Simulation summary

HSE06 hybrid DFT run on Si vacancy near the Si(001)/pseudomorphic Ge interface, 2.1 Å deep on the Si side of interface 1, 4 Si bonds at the site (remark: one site in one model; shallow levels aren't counted; the defect moves or rebonds away from this site; a nearby site is lower) finished: charge state of lowest formation energy with EF at the germanium valence band edge = -1 e, charge state of lowest formation energy at the Ge conduction band minimum = -2 e
r2SCAN meta-GGA run on germanium vacancy close to the Ge(001)/Al2O3 interface, 4-fold Ge-coordinated site in Ge, 3.3 Å away from interface 1, where the upper Ge(001) face meets Al2O3 (remark: one site in one model; shallow levels aren't counted; includes a wider rearrangement of the stack; the defect moves or rebonds away from this site; its rebonding leaves an atom further out short of a bond; a charge may be bound only by the small cell) finished: charge state of lowest formation energy with EF at the germanium valence band edge = 0.00 e, charge state of lowest formation energy at the Ge conduction band minimum = -2 e